Calculated properties

With DD-r2SCAN, we obtain for a fluorine–hydrogen defect pair (F_O–H_i) in m-hafnium oxide (O site type: 3 × Hf at mean 2.08 Å, spin polarization 1 μB at q = +1 and 0 μB at q = 0, metastable minimum used for q = +1) (remark: one charge is never the lowest (negative U); such values missed their lab check) a relaxation energy in charge state +1, from the equilibrium geometry of charge state 0 of 1.78 eV and a relaxation energy in charge state 0, from the equilibrium geometry of charge state +1 of 2.34 eV.
Calculations on interstitial Cu in alpha-quartz SiO2 (space group P3221) (net spin 0 μB at charge +1 and 1 μB at charge 0) with DFT (r2SCAN) (remark: one charge is never the lowest (negative U); from an extrapolated curve; such values missed their lab check) yield a relaxation energy in charge state 0, from the equilibrium geometry of charge state +1 of 1.71 eV.